Computed values

Calculations on gaseous BCl2(NMe3)⁺ (singlet, cation of: dichloro(trimethylamine)boron) with ωB97X-D3(BJ) yield a B–Cl interatomic distance (central atom to ligand) of 1.715 Å, a d(B–N) of 1.555 Å, a chlorine–boron–chlorine angle of 123 deg, a smallest angle subtended at boron by its chlorine and nitrogen neighbours of 118 deg and a largest chlorine–boron–nitrogen bond angle of 120 deg.
Calculations on gaseous BCl2(Me-amd) (Me-amd: N,N'-dimethylacetamidinato) with PBE0-D3(BJ) yield a r(B-Cl) between the central atom and the ligand of 1.819 Å, a shortest B-N distance, centre to ligand of 1.567 Å, a maximum B-N distance between the central atom and its ligands of 1.570 Å, an IAO net atomic charge on the central boron atom of 0.25 e and an atoms-in-molecules (AIM) charge of the central B atom of 2.13 e.
Calculations on an intermediate minimum on the potential energy surface for the gas-phase ligand exchange AlCl3 + BH3 → AlHCl2 + BH2Cl (on the singlet surface, new bonds made with the old ones still present) with ωB97X-D3(BJ) yield a d(B–Cl) for the bond formed by the reaction of 2.02 Å and a MBO of the B–Cl bond that forms in the reaction of 0.63.
Calculations on gaseous BCl(OH) (name: chloro(hydroxo)boron) with ωB97X-D3(BJ) yield a d(B–Cl) of 1.745 Å, a d(B–O) of 1.340 Å and a ∠Cl–B–O of 122 deg.
With ωB97X-D3(BJ), we obtain for an intermediate minimum on the potential energy surface for the gas-phase ligand exchange MoOCl4 + BH3 → MoH(O)Cl3 + BH2Cl (on the singlet surface, new bonds made with the old ones still present) a d(B–Cl) for the bond formed by the reaction of 1.86 Å and a MBO of the B–Cl bond that forms in the reaction of 0.88.
Calculations on the gas-phase reaction between BCl3 and SiF2 yielding the insertion product BCl2SiClF2 with ωB97X-D3(BJ) yield a r(B–Cl) of the reacting bond in the first reactant of 1.74 Å, a B–Cl Mayer bond order in the first reactant (reacting bond) of 1.33 and a first reactant's Hirshfeld charge on boron of 0.16 e.
With ωB97X-D3(BJ), we obtain for the transition state of the gas-phase ligand exchange BCl3 + Al(CH3)3 → BCl2CH3 + Al(CH3)2Cl (singlet path) a breaking boron–chlorine bond distance of 1.81 Å, a bond order (Mayer) of the B–Cl bond undergoing cleavage of 1.05, a breaking aluminum–carbon bond distance of 2.00 Å, a bond order (Mayer) of the Al–C bond undergoing cleavage of 0.88, a distance between the B and C atoms of the bond being made of 2.50 Å and a Mayer bond order of the developing boron–carbon bond of 0.22.
Calculations on the ligand-exchange pathway from BCl3 + SiH4 to BHCl2 + SiH3Cl in the gas phase with ωB97X-D3(BJ) yield a r(B–Cl) of the reacting bond in the first reactant of 1.74 Å, a B–Cl Mayer bond order in the first reactant (reacting bond) of 1.33, a first reactant's Hirshfeld charge on boron of 0.16 e, a separation between the Si and H atoms of the second reactant's reacting bond of 1.48 Å, a Mayer bond order (MBO) of the reactive Si–H bond in the second reactant of 0.96 and a Hirshfeld atomic charge q(Si) in the second reactant of 0.29 e.
With ωB97X-D3(BJ), we obtain for the post-reaction complex of the ligand exchange BCl3 + AlH3 → BHCl2 + AlH2Cl in the gas phase (singlet state) a B-Cl bond length (bond that breaks during the reaction) of 3.86 Å, a Mayer bond order of the reaction's scissile B–Cl bond of 0.00, an Al-H bond length (bond that breaks during the reaction) of 3.28 Å, a Mayer bond order of the reaction's scissile Al–H bond of 0.00, a d(B–H) for the bond formed by the reaction of 1.19 Å and a MBO of the B–H bond that forms in the reaction of 0.99.